MoBe$_{12}$ (I4/mmm), (100) facet | r2SCAN meta-GGA | γ$_{surf}$ 2.47 J m⁻²
ZnIn$_{2}$SiP$_{4}$ (I$\bar{4}$), (001) facet | r2SCAN+rVV10 | γ$_{surf}$ 1.12 J m⁻²
W$_{2}$ReFeB$_{3}$ (Cmcm), (113) facet | r2SCAN meta-GGA | γ$_{surf}$ 2.67 J m⁻²
HZO (HfZrO$_{4}$) (P2$_{1}$), (20$\bar{1}$) facet | r2SCAN meta-GGA | γ$_{surf}$ 1.50 J m⁻²
Sr2P7Br (P213), (100) surface | r2SCAN meta-GGA | γ$_{surf}$ 0.32 J m⁻²
CsAl$_{6}$O$_{2}$N$_{5}$ (I$\bar{4}$2m), (001) facet | r2SCAN+rVV10 | γ$_{surf}$ 0.11 J m⁻²
Zn$_{7}$AuTa$_{16}$O$_{48}$ (C2/m), (010) facet | r2SCAN meta-GGA | γ$_{surf}$ 1.09 J m⁻²
CuHg (P4/nmm), (001) facet | r2SCAN meta-GGA | γ$_{surf}$ 0.57 J m⁻²
Mg$_{2}$SnTe$_{4}$ (I$\bar{4}$), (001) facet | r2SCAN+rVV10 | γ$_{surf}$ 0.44 J m⁻²
Y2Ge2O7 (C2/m), (111) surface | r2SCAN meta-GGA | γ$_{surf}$ 1.22 J m⁻²
K2BeS2 (Ibam), (010) surface | r2SCAN meta-GGA | γ$_{surf}$ 0.23 J m⁻²
α-InCl (P213), (210) surface | r2SCAN+rVV10 | γ$_{surf}$ 0.24 J m⁻²
PbIn2S4 (Pnma), (001) surface | r2SCAN+rVV10 | γ$_{surf}$ 0.59 J m⁻²
Ni8Cr2O11 (P-1), (110) surface | r2SCAN+U | γ$_{surf}$ 1.65 J m⁻²
lithium calcium silicate (Li$_{2}$CaSiO$_{4}$) (I$\bar{4}$2m), (101) facet | r2SCAN meta-GGA | γ$_{surf}$ 1.17 J m⁻²
Ag8PbMg16CdGa6S32 (P1), (110) surface | r2SCAN meta-GGA (remark: may be polar) | γ$_{surf}$ 0.58 J m⁻²